DFT results

## ZnMnGeO4 (Pnma)
r2SCAN+U results
mean Bader charge (Zn): 1.37 e
mean Bader charge (Mn): 1.57 e
mean Bader charge (Ge): 2.39 e
mean Bader charge (O): -1.33 e

## CsTc(O2)2NCl (P212121)
DFT (r2SCAN) results
mean Bader charge (Cs): 0.92 e
mean Bader charge (Tc): 2.16 e
mean Bader charge (O): -0.48 e
mean Bader charge (N): -0.61 e
mean Bader charge (Cl): -0.56 e

## CaLaPd8B2 (P6/mmm)
DFT (r2SCAN) results
mean Bader charge (Ca): 1.45 e
mean Bader charge (La): 1.66 e
mean Bader charge (Pd): -0.41 e
mean Bader charge (B): 0.10 e

## Cs2RbScF6 (I4/m)
DFT (r2SCAN) results
mean Bader charge (Cs): 0.92 e
mean Bader charge (Rb): 0.90 e
mean Bader charge (Sc): 2.23 e
mean Bader charge (F): -0.83 e

## Mg2Ag3Ge (P63/mmc)
DFT (r2SCAN) results
mean Bader charge (Mg): 1.54 e
mean Bader charge (Ag): -0.80 e
mean Bader charge (Ge): -0.68 e

## NdRhIn5 (P4/mmm)
DFT (r2SCAN) results
mean Bader charge (Nd): 1.25 e
mean Bader charge (Rh): -0.99 e
mean Bader charge (In): -0.05 e

## antiperovskite Sc3InN (Pm-3m)
DFT (r2SCAN) results
mean Bader charge (Sc): 1.48 e
mean Bader charge (In): -2.35 e
mean Bader charge (N): -2.08 e

## Mg5Au6In (Immm)
DFT (r2SCAN) results
mean Bader charge (Mg): 1.63 e
mean Bader charge (Au): -1.45 e
mean Bader charge (In): 0.56 e